r2SCAN predicts that the neutral Sb_Ga defect (next to 1 P and 3 Sb) in ordered Ga₀.₆Al₀.₄P₀.₄Sb₀.₆ [No. 160] (pure-element reservoirs, 30-atom supercell) has a ΔE_f of 2.45 eV.

OFR2 gives a neutral H interstitial in RuCu4Al5 [Cm] (30-atom cell, from the pure elements) (remark: doubtful: it includes the strain energy of another functional's geometry) a ΔE_f of 0.06 eV.

SevenNet-l3i5 (machine-learned potential) gives the neutral La_Ca defect in Ca₂LaAlN [No. 123] (pure-element reservoirs, 30-atom supercell) a ΔE_f of -0.40 eV.

r2SCAN gives the Cd_Mn defect in CsMnTe₂ [No. 2] (substituted fraction x = 1/8) a substitution energy E_sub of 0.75 eV.

PBEsol predicts that CoAsO₄(110) [No. 74] (6.0 Å thick) has an electron affinity χ of 5.39 eV.

LDA gives Ir₃PtAl₄(110) [No. 123] (10.3 Å thick) a work function φ of 5.14 eV.

rev-vdW-DF2 predicts that MoWS2Se2 [P2/m] has a Hill-averaged Poisson ratio of 0.212.

HSEsol predicts that Ti₈Ta [No. 139] has a theoretical band gap E_g of 0.00 eV.

AM05 predicts that the (100) surface of Zn2Sn2GeO8 [C2/m] (5.2 Å film) has a theoretical smallest direct gap of 2.481 eV.

r2SCAN predicts that the (001) surface of Rh2Ni3 [Immm] (12.8 Å film) has a mean NN distance of 2.511 angstrom, a vertical distance between the film's topmost and bottommost nuclei of 11.41 angstrom and a separation of the closest pair of atoms of 2.491 angstrom.

optB88-vdW predicts that SrFeB(100) [No. 129] (5.5 Å thick) has a work function φ of 2.55 eV.

PBEsol predicts that Ba₂Pd₆CuP(112̄0) [No. 166] (13.6 Å thick) has an average DOS within approximately ±0.2 eV of the Fermi level of 0.439 states/eV per atom.

HSE06 gives YTaN₂O(010) [No. 26] (12.2 Å thick) an E_vac − E_VBM of 5.70 eV.

HSE06 predicts that Hf5ZrGa2O2 [Amm2] has a theoretical band gap E_g of 0.00 eV.

LDA predicts that SrIr₂In₂(100) [No. 139] (9.0 Å thick) (remark: doubtful) has an average DOS within approximately ±0.2 eV of the Fermi level of 0.464 states/eV per atom.

When ZrSi (phase not stated) is measured, the band gap is 0 eV (metallic, no gap). HSE06 gives CrB-type ZrSi a theoretical band gap E_g of 0.00 eV.

HSE06 predicts that the neutral V_Se defect in ordered Mg₀.₅Cd₀.₅S₀.₇₅Se₀.₂₅ [No. 65] (32-site supercell) has a theoretical widest band gap in the vicinity of the Fermi level of 1.605 eV and a theoretical energy separation between the highest filled and lowest empty states of 1.605 eV.

HSE06 predicts that HfRuPdGa(100) [No. 119] (4.2 Å thick) has an average DOS within approximately ±0.2 eV of the Fermi level of 0.449 states/eV per atom.

TASK predicts that BeP₂(001) [No. 14] (10.3 Å thick) has a theoretical smallest direct gap of 0.618 eV.

HSE06 predicts that LaCoGe₂(001) [No. 63] (6.3 Å thick) has an average DOS within approximately ±0.2 eV of the Fermi level of 0.337 states/eV per atom.

HSE06 predicts that ordered K₂Mg₀.₅Cd₀.₅Sn [No. 187] has a theoretical band gap E_g of 0.00 eV.

vdW-DF3-opt2 gives NbWSnS₆ [No. 8] (remark: doubtful: it includes the strain energy of another functional's geometry) a ΔH_f of -0.74 eV per atom.

r2SCAN predicts that Ta₂Sn₄Pt₂PSe₁₅ [No. 6] (middle dopant pair) has an average DOS within approximately ±0.4 eV of the Fermi level of 0.262 states/eV per atom.

PBEsol+DMFT predicts that the (110) surface of TiTaFeCo [F-43m] (4.2 Å film) has a maximum dynamically screened moment of a d shell in the paramagnetic state of 0.221 Bohr magnetons, a maximum equal-time d-shell moment of 1.778 Bohr magnetons and a quasiparticle mass renormalization of 1.271.